Simulation summary

The Er_Li defect in rhombohedral LiNbO3 (R3c) (under the most favourable growth conditions for the dopant, Δμ_Er = -4.85 eV and Δμ_Li = -1.75 eV relative to the elemental phases) was studied in r2SCAN with HSE06 band edges (remark: the guest's 4f shell is frozen; not checked against measurements), where its formation energy with Fermi level at valence band top (charge +2) equals -6.64 eV and its formation energy with Fermi level in mid gap equals -1.61 eV.
interstitial H at the C54-TiSi2(001)/N-terminated TiN(111) coincidence interface (most stable interstitial site, one solute atom per 1.38 nm², matched at 7:19 surface cells, rotated by 4.2°, TiN strained by -3.1% and -3.6%, with a the shortest axis and c the longest) was studied in r2SCAN meta-GGA (remark: not checked against measurements; an idealized interface, with no sites tried inside the TiN), where its segregation energy from an interstitial site in bulk TiSi2 (negative if bound) equals -0.42 eV.
Within DD-r2SCAN, the Au_Si-S_Si complex in diamond cubic Si (Fd-3m) (minimum-energy configuration at every charge state) is found to have a lowest principal value of the elastic dipole (positive if it expands the crystal) (charge 0) of -4.0 eV, a middle principal value of the elastic dipole (positive if it expands the crystal) (charge 0) of 4.2 eV and a highest principal value of the elastic dipole (positive if it expands the crystal) (charge 0) of 4.8 eV.
Within HSE06 hybrid DFT, the Ag_Si defect in 4H-SiC (P63mc) (4H polytype, charge 0, spin 3/2, on the hexagonal site of Si, about C3v symmetry, nucleus: Si with 4 C at 1.85 to 1.89 Å, 3.13 Å from the atom with the most spin, mean of 3 alike) (remark: the isotropic part lacks core polarization) is found to have a principal ²⁹Si hyperfine value (smallest in size) of 4.71 MHz, a principal ²⁹Si hyperfine value (middle in size) of 5.62 MHz and a principal ²⁹Si hyperfine value (largest in size) of 5.67 MHz.
SiH3SiHSiH3 adsorbed on Ni-terminated δ-Ni2Si(100) (axes b < a < c) precovered with 5.7 CO per nm² (1.05 nm² cell) was studied in RPBE//rev-vdW-DF2 (remark: the same calculation in rev-vdW-DF2 missed its lab check on clean surfaces; the layer rearranges into a higher form than its reference, and a lower one may exist; an adsorbate has partly split), where its formation energy (against SiH4(g) and H2(g)) equals 0.10 eV.
Interstitial B in wurtzite ZnO (P63mc) (charge +3, no free-carrier scattering, averaged over directions) was studied in HSE06 (partly with r2SCAN force constants) + T-matrix and Boltzmann transport (remark: the same calculation in r2SCAN missed its lab check on dopants that give free carriers; the defect's scattering is probably a little low; rough, as an atom is too loosely held to be harmonic), where its threshold defect concentration (lowering the lattice thermal conductivity at 300 K by 10%) equals 2.6e+18 cm⁻³ and its threshold defect concentration (lowering the lattice thermal conductivity at 300 K by 50%) equals 3.9e+19 cm⁻³.
Ru in place of one Al atom 5.7 Å below the Al-terminated NiAl(100) surface was studied in rev-vdW-DF2 (remark: this method missed its lab check on pure metals; the clean slab may be magnetic), where its substitution energy (Ru taken from solid Ru, Al returned to solid Al) equals 2.08 eV.
RhF6 adsorbed on Si-terminated MnP-type RhSi(011) (axes b < a < c) precovered with 7.6 CH3 per nm² (1.58 nm² cell) was studied in RPBE//rev-vdW-DF2 (remark: the same calculation in rev-vdW-DF2 missed its lab check on clean surfaces; the layer rearranges into a higher form than its reference, and a lower one may exist; the search may have missed a lower arrangement of the layer), where its adsorption energy (negative if bound) equals -2.73 eV.
a shorted capacitor of polar (Pca21) Hf0.5Zr0.5O2 (111) between Ir(111) electrodes (6 cation planes thick, ordered alloy, fcc Ir strained to fit the film, abrupt single-domain model, polarization counted from cubic fluorite, with 1/2 O removed and 1/2 F added for each outermost cation at its top interface, polarized away from the top interface) was studied in RPBE on r2SCAN+rVV10 geometries (remark: not checked against measurements), where its shift of the top interface's electron barrier from the stoichiometric interface's equals -0.29 eV.
Within GGA-PBEsol, a 6-atom Au cluster on monolayer 1T-SnS2 (lowest form found, unreacted with the surface) (remark: the same calculation in r2SCAN+rVV10 missed its lab check; rests on an intact structure that is metastable against reacting with the surface) is found to have a binding energy per atom against isolated adatoms (positive if bound) of 0.76 eV and an energy to detach one atom as an isolated adatom of 1.00 eV.
Within r2SCAN meta-GGA, Sn-substituted GaN (P63mc, N-site dopant fraction 6.25%, dopant concentration 2.7×10²¹ cm⁻³) (periodic dopants in charge state q = 0, undoped lattice parameters from r2SCAN) (remark: not checked against measurements) is found to have a mean linear lattice strain if the cell were freed of 2.288 %, a lattice strain along c if the cell were freed of 3.287 %, a lattice strain perpendicular to c if the cell were freed of 1.789 %, a linear lattice strain per dopant density of 8.33 Å³ and a calculated change in the band gap from the dopants' lattice strain alone of -0.510 eV.
Mo substituting for Co at the coincidence interface of Si-terminated CoSi2(111) with Ta-terminated WC-type TaN(0001) (1 solute per 0.86 nm², 7:12 surface unit cell match, twist angle 10.9°, TaN strain -2.2% and -2.2%) was studied in RPBE (remark: not checked against measurements; an idealized interface, with no sites tried inside the TaN), where its segregation energy from its most stable form, off the lattice sites beside an empty Co site, in bulk CoSi2 (negative if bound) (most stable site) equals -1.52 eV.
Within GGA-PBEsol, the close-packed ledge of type B (triangular microfacet) on the (111) surface, Ti-terminated, of cubic TiN (Fm-3m) (unreconstructed, one layer high, from the vicinal (221) surface with terraces 8.6 Å wide, lowest-energy edge termination in PBEsol at midway chemical potentials, whose least coordinated atom is Ti with 3 neighbours, with 0.67 more N atoms per period than the crystal and its terraces would have, mean over the Ti atoms with 3 neighbours within 2.53 Å) is found to have an outward displacement from the bulk site (normal to the vicinal surface) of -0.13 Å, a mean change in its bond lengths from the bulk of -5.2 % and a centre of its occupied d states (relative to the Fermi level) of -2.68 eV.
a Si dangling bond (backed by two N and one O) with added S near the interface of SiO2 on Si3N4 (0.7 Å into the a-Si3N4 from interface 2) was studied in r2SCAN meta-GGA (remark: one site in one model; a lower structure may be missing; the same calculation in HSE06 missed its lab check), where its transition level above valence band of amorphous Si3N4 (0/-1) equals 1.16 eV.
aqueous-phase [Ce(C3H6NO3)(H2O)6]2+ (capped square antiprismatic, doublet, ligand bound by 1 alcohol OH, 1 amine N and 1 carboxyl O, protonated at coordinated alcohol O; ligand, in any protonation state: L-serinate) was studied in ωB97M-V/SMD//B3LYP-D4 with no outer waters, where its intrinsic atomic orbital charge on Ce equals 1.43 e, its intrinsic atomic orbital charge on the L-serinate ligand equals -0.38 e, its mean intrinsic atomic orbital charge per water ligand equals 0.16 e, its intrinsic atomic orbital charge on the most positive H equals 0.427 e and its spin population on Ce equals 1.01.
Within r2SCAN+rVV10, a neutral Si atom on Al's site in clean AlAs(001)-c(4×4)β (1.28 nm² cell) is found to have a mean length of the Si atom's bonds to the host (in the third atomic layer) of 2.37 Å, a mean length of the Si atom's bonds to the host (in the fifth atomic layer) of 2.39 Å, a mean length of the Si atom's bonds to the host (in the seventh atomic layer) of 2.38 Å and a mean length of the Si atom's bonds to the host (in the ninth atomic layer) of 2.40 Å.
gaseous MoOCl3 (name: trichlorooxomolybdenum) was studied in binary-encounter-Bethe (BEB) theory on G0W0 levels//ωB97X-D3(BJ) (remark: not checked against measurements), where its peak total electron-impact ionization cross section equals 15.7 Å² and its electron energy at the peak of the ionization cross section equals 74 eV.
The etch step (*O)SiF2(CH3) + H2O(g) → *OH + SiF2(CH3)(OH)(g) (H2O breaking the last Si-O back bond) on OH-terminated SiO2(101) (α-cristobalite, single silanols, 4.9 OH nm⁻²) (lateral cell size: 1.63 nm²) was studied in transition-state theory on rev-vdW-DF2//r2SCAN+rVV10 (remark: r2SCAN+rVV10 missed its lab check on barriers), where its log10 of the rate of crossing the barrier in s⁻¹ (from the gas at 1 Torr, per free site, 25 °C) equals -12.1, its log10 of the rate of crossing the barrier in s⁻¹ (from the gas at 1 Torr, per free site, 250 °C) equals -6.3, its log10 of the rate of crossing the barrier in s⁻¹ (from the gas at 1 Torr, per free site, 600 °C) equals -3.1, its log10 of the rate constant of crossing the barrier in s⁻¹ (from the adsorbed state, 25 °C) equals -11.5, its log10 of the rate constant of crossing the barrier in s⁻¹ (from the adsorbed state, 250 °C) equals -1.6 and its log10 of the rate constant of crossing the barrier in s⁻¹ (from the adsorbed state, 600 °C) equals 3.6.
The reaction OH* + H* → O* + H2(g) (elimination from an adsorbed fragment; the group's H leaves with the other site's H, and its O atom bonds to that site) at two neighbouring top atoms (Al-OH and Al-H) on otherwise H-covered AlN(0001) (H on three top atoms in four, 1.00 nm² cell) was studied in RPBE//r2SCAN+rVV10 (remark: not checked against measurements; the initial surface has a lower form; the surface rearranged as it relaxed), where its reaction energy (to the separated products) equals -0.06 eV and its reaction energy (to the adsorbed products, before desorption) equals 0.02 eV.
An ordered monolayer of the carboxylic acid C13H10O2 (R-COOH → RCOO* + ½ H2, R = biphenyl-4-yl) on bare Rh(111) (4.02 molecules per nm², 2 per cell) was studied in rev-vdW-DF2 (remark: this kind of calculation missed its lab check; such changes were mostly too negative), where its change in work function on coating equals -1.75 eV.
An O atom (bonded to 3 In at 2.05 to 2.15 Å) (the higher in coupling of 2 such) in amorphous In2O3 (defect-free, quenched sample 7) was studied in HSE06 on r2SCAN geometries (remark: such values missed their lab check; a learned potential made the glass), where its quadrupole coupling C_Q of ¹⁷O equals 5.82 MHz.
Within HSE06 on r2SCAN geometries, an H atom (of a hydroxyl; nearest O at 1.043 and 1.42 Å; its O has In at 2.01 Å (which has 5 O), In at 2.16 Å (6 O), In at 2.49 Å (5 O)) at interstitial H (charge +1; as a hydroxyl; nearest metals In at 2.5 Å, In at 2.6 Å, In at 2.6 Å, In at 2.7 Å and In at 3.2 Å) in amorphous In-Ga-Zn oxide (In:Ga:Zn = 10:1:1) (remark: such values missed their lab check, which had only other elements; a learned potential made the glass) is found to have a quadrupole coupling C_Q of ²H of 0.112 MHz and a field-gradient asymmetry η of 0.09.
The reaction Sn-O + H2 → Sn-H + H-O of one molecule with one Sn-O bond in amorphous SnO2 (at one 2.03 Å bond picked as typical, with the attacked Sn bonded to 6 O, and the leaving O to 3 Sn at angles of 107° and 127° to the bond) was studied in r2SCAN+rVV10 (remark: a learned potential made the glass; other bonds change too; reducing the cations instead may be far more favourable; the attacked bond doesn't fully break), where its zero-point correction to the reaction energy (from the free gas and the empty glass) equals 0.23 eV.
Within PBEsol (partly with r2SCAN force constants) + T-matrix and Boltzmann transport, Cr on Hf's site in monoclinic HfO2 (P21/c) (charge -1, 3 unpaired electrons, no free-carrier scattering, 1e20 defects/cm³, averaged over directions) (remark: the same calculation in r2SCAN missed its lab check on dopants that give free carriers; leaves out scattering by the defect's spin or reorientation; the host's anharmonic force constants fit less well than usual) is found to have a lattice thermal conductivity at 300 K (with only the defect's mass change) of 12.4 W/(m K).
MgZnO2 (Pmc21) with Al on 12.5% of the Zn sites (2.6×10²¹ cm⁻³) (ordered alloy, periodic array of neutral dopants, at the undoped r2SCAN lattice, site symmetry m) was studied in r2SCAN meta-GGA (remark: not checked against measurements), where its mean nearest-neighbor distance of Al equals 1.794 Å, its shortest nearest-neighbor distance of Al equals 1.790 Å, its longest nearest-neighbor distance of Al equals 1.796 Å, its displacement of Al from the lattice site equals 0.01 Å and its mean nearest-neighbor distance of the replaced atom in the undoped host equals 1.982 Å.
Within PBEsol ΔSCF on r2SCAN+rVV10 geometries, a surface O atom (bonded to 3 Zr, and to Ti of the adsorbate; 1.1 Å below the adsorbate-free surface's top heavy atom) beside reacted Ti(OiPr)4 (split into C9H21O3Ti (on O and Zr) and C3H7O (on Zr)) on bare, unpassivated (-111) surface of the monoclinic polymorph of ZrO2 (adsorbed at a surface density of 0.56 × 10¹⁴ per cm²) (remark: its lab check passed, but had no case like this; other products may be lower) is found to have a core-level O 1s binding energy (from the vacuum level of the adsorbate-free surface, calibrated to one measured line) of 535.35 eV and a core-level O 1s binding-energy shift (relative to the substrate's own line) of 0.01 eV.
palladium cluster (n = 5) on a bare RuAl(110) substrate (most favorable adsorption geometry found, cluster unreacted with the surface) was studied in GGA-PBEsol (remark: the same calculation in r2SCAN+rVV10 missed its lab check), where its binding energy per atom against isolated adatoms (positive if bound) equals 0.20 eV, its energy to detach one atom as an isolated adatom equals 0.40 eV, its energy per atom relative to the bulk metal equals -0.05 eV, its binding energy per atom against free atoms (positive if bound) equals 4.49 eV and its energy to split into adsorbed clusters of 3 and 2 atoms equals 0.55 eV.
Within PBEsol ΔSCF on r2SCAN geometries, the C_O-Ta_Hf complex in HfZrO4 (Pc) (polar orthorhombic phase, Hf and Zr in alternate (001) planes, charge +3, on the O site with 2 Hf at 2.04 to 2.13 Å and 1 Zr at 2.17 Å, atom: Ta with 6 O at 1.96 to 2.20 Å and 1 C at 2.04 Å, part of the defect) (remark: such values missed their lab check, which had only other elements; the frozen core may make Ta's shifts 10 to 20% too large) is found to have a core-level Ta 4f binding-energy shift (relative to Ta on Hf's site at charge +1) of -0.57 eV.
the reaction SiCl4* → SiCl3* + Cl* on Si-terminated tetragonal MoSi2(112) precovered with 5.6 I per nm² (1.24 nm² cell) was studied in harmonic transition-state theory on optB88-vdW//rev-vdW-DF2 (remark: the same calculation in rev-vdW-DF2 missed its lab check on clean surfaces' barriers; the surface itself rearranges; the barrier may be too high, as the path starts above the reactants' lowest state; the layer rearranges into a higher form than its reference, and a lower one may exist; the search may have missed a lower arrangement of the layer; may be too fast, as any rise to the separated fragments isn't counted), where its log10 of the forward rate constant in s⁻¹ (200 °C) equals -10.8, its log10 of the forward rate constant in s⁻¹ (300 °C) equals -6.8 and its log10 of the forward rate constant in s⁻¹ (400 °C) equals -4.1.
Within PBEsol on HSE06 geometries, Li on C's site in C (Fd-3m) (charge -2, spin 1/2, about C3v symmetry, nucleus: C with 3 C at 1.47 to 1.50 Å and 1 Li at 1.70 Å, 2.8 Å from the atom with the most spin, mean of 3 alike) is found to have an isotropic ¹³C hyperfine coupling a of 16.0 MHz, an axial ¹³C hyperfine coupling b (A∥ = a + 2b) of 10.7 MHz and a net spin on the atom (in its Voronoi cell) of 0.086 electrons.
Within r2SCAN ΔSCF, an O atom (bonded to 1 Ti at 1.95 Å and 3 Hf at 2.03 to 2.70 Å; 2.8 Å from the defect's centre; 1.9 Å into the amorphous HfO2 from the electrode's outer plane) at interstitial N (0.3 Å outside the electrode's outer plane) in a stack of Ti3AlC(001)–amorphous HfO2–Ti3AlC(001) junction (remark: atoms' shifts narrowly missed their lab check; one small model of the interface; the stack's own moments are left out) is found to have a core-level O 1s binding-energy shift (relative to the same atom without the defect) of -0.22 eV.
Within HSE06 on r2SCAN geometries, an In atom (neighbours O at 2.13, 2.17, 2.19, 2.29, 2.35 and 2.44 Å; nearest metal Zn at 3.07 Å; 3.6 Å from the defect) at an O vacancy holding one H (charge 0; as H on metal; the missing O was bonded to 1 In, 1 Ga and 2 Zn; nearest metals Zn at 1.8 Å, Ga at 1.9 Å, Zn at 2.1 Å, In at 2.6 Å and Zn at 3.3 Å) in a-InGaZnO (In:Ga:Zn = 4:2:3) (remark: not checked against measurements; a learned potential made the glass; it may ionize in a larger cell; this method's Ga and In couplings were 30 to 70% too small in two measured radicals; the isotropic part lacks core polarization; this form is never the stable one in HSE06) is found to have an isotropic ¹¹⁵In hyperfine coupling of 207 MHz, a principal ¹¹⁵In hyperfine value (smallest in size) of 204 MHz, a principal ¹¹⁵In hyperfine value (middle in size) of 204 MHz and a principal ¹¹⁵In hyperfine value (largest in size) of 214 MHz.